Computed values

crystal & space group & case & functional & remark & result \\
\hline
HfSiO4 & P-421m & - & PBEsol & - & lowest zone-center optical phonon frequency (negative if imaginary) 78.34 cm⁻¹ \\
LiNbO2 & P63/mmc & +2% biaxial strain in the (10-10) plane, other dimensions held & PET-OMat-S+D3(BJ) (machine-learned potential) & - & lowest zone-center optical phonon frequency (negative if imaginary) 54.66 cm⁻¹ \\
In4BiSb3 & P-43m & +2.4% uniaxial strain along [001], other dimensions held & MACE-MPA-0 (machine-learned potential) & - & lowest zone-center optical phonon frequency (negative if imaginary) 40.52 cm⁻¹ \\
InPt$_2$Ti & No. 123 & lattice fixed to that of ScPt$_2$In & r2SCAN & - & lowest zone-center optical phonon frequency (negative if imaginary) 67.40 cm⁻¹ \\
Cd$_2$TlBO$_3$BrCl & No. 146 & - & PBEsol & - & lowest zone-center optical phonon frequency (negative if imaginary) 18.62 cm⁻¹; ε$_∞$ (isotropic average) 3.190; n$_{avg}$ (long-wavelength limit, mean over directions) 1.786; optical anisotropy Δn (n$_e$ − n$_o$) -0.057 \\
NbZrN & P4/nmm & - & PBEsol & - & lowest zone-center optical phonon frequency (negative if imaginary) 106.8 cm⁻¹ \\
Al$_2$GaIn$_3$As$_6$ & No. 156 & - & PBEsol & - & lowest zone-center optical phonon frequency (negative if imaginary) 30.22 cm⁻¹; mean phonon thermal conductivity κ$_{ph}$ at a temperature of 300 K 12.77 W m⁻¹ K⁻¹; 300 K lattice thermal conductivity (LTC) transverse to the c axis 15.16 W m⁻¹ K⁻¹; isotropic average of the lattice thermal conductivity tensor at 300 K in the absence of isotopic disorder 12.81 W m⁻¹ K⁻¹ \\
Pb$_3$Si$_5$Ge$_8$ & No. 160 & - & r2SCAN & metallic, and in good metals electrons carry most of the heat; the lattice part leaves out scattering by electrons, so may be too high & lowest zone-center optical phonon frequency (negative if imaginary) 23.23 cm⁻¹; mean phonon thermal conductivity κ$_{ph}$ at a temperature of 300 K 11.10 W m⁻¹ K⁻¹; 300 K lattice thermal conductivity (LTC) transverse to the c axis 13.99 W m⁻¹ K⁻¹; isotropic average of the lattice thermal conductivity tensor at 300 K in the absence of isotopic disorder 12.19 W m⁻¹ K⁻¹ \\
ordered Hf$_{0.5}$Zr$_{1.5}$Zn & No. 99 & lattice fixed to that of HfZr$_3$Cu$_2$ & r2SCAN & - & lowest zone-center optical phonon frequency (negative if imaginary) 80.55 cm⁻¹ \\
Sr2CaSe3 & P-3m1 & - & PET-OMAD-S (machine-learned potential) & - & lowest zone-center optical phonon frequency (negative if imaginary) 78.58 cm⁻¹; mean phonon thermal conductivity κ$_{ph}$ at a temperature of 300 K 7.112 W m⁻¹ K⁻¹; 300 K lattice thermal conductivity (LTC) transverse to the c axis 7.211 W m⁻¹ K⁻¹; c-axis lattice thermal conductivity at 300 K 6.912 W m⁻¹ K⁻¹; isotropic average of the lattice thermal conductivity tensor at 300 K in the absence of isotopic disorder 7.393 W m⁻¹ K⁻¹ \\
PbSnSr$_2$Si & No. 6 & - & HSE12s & - & lowest zone-center optical phonon frequency (negative if imaginary) 50.94 cm⁻¹ \\
V3Co2Ir & C2/m & - & PET-OMat-S (machine-learned potential) & - & lowest zone-center optical phonon frequency (negative if imaginary) 94.10 cm⁻¹ \\